DFT results

gaseous triplet CuH(CH3O)I by ωB97X-D3(BJ) (remark: a species has a lower, rearranged form; a species is a high-lying triplet, not what would really form) -> μ_tot 3.93 D
gaseous Ti(CH3CH2O)F3 by ωB97X-D3(BJ) -> μ_tot 3.56 D
gaseous Fe(C7H5Cl2)(C5H5) (C7H5Cl2 has SMILES ClC(Cl)=C[c-]1cccc1), corresponding to the crystal of space group P21/c with a primitive cell of 4 formula units by rev-vdW-DF2 -> total dipole moment μ_tot 2.31 D, lowest harmonic vibrational wavenumber 20 cm-1, mean Fe–C bond distance 2.035 Å
gaseous Te(NHMe)(NEtMe), name: (ethylmethylamido)(methylamido)tellurium by ωB97M-V without VV10//ωB97X-D3(BJ) -> μ_tot 1.67 D
gaseous C12H28GeN2O2Se (SMILES CC1(C)C[N+](C)(C)[Ge-]2([Se-])([O]1)[O]C(C)(C)C[N+]2(C)C), corresponding to the crystal of space group P21/c with a primitive cell of 4 formula units by rev-vdW-DF2 -> total dipole moment μ_tot 4.62 D, mean Ge–Se bond distance 2.250 Å, mean Ge–O bond distance 1.839 Å, mean Ge–N bond distance 2.215 Å
gaseous Pt(C12H27O4Si)(cod)(Me) (C12H27O4Si has SMILES CC(C)(C)O[Si]([O-])(OC(C)(C)C)OC(C)(C)C), corresponding to the crystal of space group P21/c with a primitive cell of 4 formula units by rev-vdW-DF2 -> total dipole moment μ_tot 4.00 D, mean Pt–O bond distance 2.007 Å, mean Pt–C bond distance 2.175 Å
gaseous SiCl2(NH2)2 by ωB97X-D3(BJ) -> μ_tot 2.42 D
gaseous B3S3Br3 (SMILES BrB1SB(Br)SB(Br)S1), from the crystal with space group P21/c, 4 formula units per primitive cell by rev-vdW-DF2 -> total dipole moment μ_tot 0.01 D, lowest harmonic vibrational wavenumber 52 cm-1, mean B–Br bond distance 1.930 Å, mean B–S bond distance 1.803 Å
gaseous Mg(C13H19N2)2 (C13H19N2 has SMILES CC(C)N=c1cccccc1[N-]C(C)C), corresponding to the crystal of space group P21/c with a primitive cell of 4 formula units by rev-vdW-DF2 -> total dipole moment μ_tot 0.31 D, mean Mg–N bond distance 2.049 Å
gaseous CoH(CH2CHCH2)I(CO)2 by ωB97X-D3(BJ) (remark: a species has a lower, rearranged form) -> μ_tot 5.07 D
gaseous Hf(C14H25N2)2(NMe2)2 (C14H25N2 has SMILES CC(=NC1CCCCC1)[N-]C1CCCCC1), from the crystal with space group P21/c, 4 formula units per primitive cell, hypothetical packing copied from the Zr analogue by rev-vdW-DF2 -> total dipole moment μ_tot 2.52 D, mean Hf–N bond distance 2.206 Å
gaseous Mo(N(CH3)2)3(SiHCl2) by ωB97X-D3(BJ) -> μ_tot 5.89 D
gaseous Cr(C8H12BN)(CO)3 (C8H12BN has SMILES C1=CB2CCCCN2C=C1), from the crystal with space group P21/c, 4 formula units per primitive cell by rev-vdW-DF2 -> total dipole moment μ_tot 6.41 D, lowest harmonic vibrational wavenumber 37 cm-1, mean Cr–C bond distance 2.042 Å, mean Cr–B bond distance 2.359 Å, mean Cr–N bond distance 2.196 Å
gaseous MoH2Cl3 by ωB97X-D3(BJ) -> μ_tot 0.75 D
gaseous W(CH3)4(OH)2 by ωB97X-D3(BJ) -> μ_tot 0.84 D
gaseous Mo(CH3O)Br3 by ωB97X-D3(BJ) -> μ_tot 3.40 D
gaseous CrCp(NH2), name: amido(cyclopentadienyl)chromium by ωB97M-V without VV10//ωB97X-D3(BJ) -> μ_tot 0.05 D
gaseous Ru(CH3O)Cl(CO)3 by ωB97X-D3(BJ) -> μ_tot 3.33 D
gaseous SiF3OCH(CH3)2 by ωB97X-D3(BJ) -> μ_tot 3.08 D
gaseous RhH(MeCp)Br by ωB97X-D3(BJ) -> μ_tot 6.42 D
gaseous Ru(Me-amd)2(NH2)2(CO), Me-amd: N,N'-dimethylacetamidinate by ωB97X-D3(BJ) (remark: a species has a lower, rearranged form) -> μ_tot 1.62 D
gaseous Yb2(dme)2(C3HF6O)6 (C3HF6O has SMILES [O-]C(C(F)(F)F)C(F)(F)F), from the crystalline phase in P21/c with Z_prim = 2, one ordered configuration of the disordered structure by rev-vdW-DF2 -> total dipole moment μ_tot 0.00 D, mean Yb–O bond distance 2.237 Å, average bridged Yb–Yb distance 3.698 Å
gaseous Ru(CH3CH(CH3)O)F4 by ωB97X-D3(BJ) -> μ_tot 3.89 D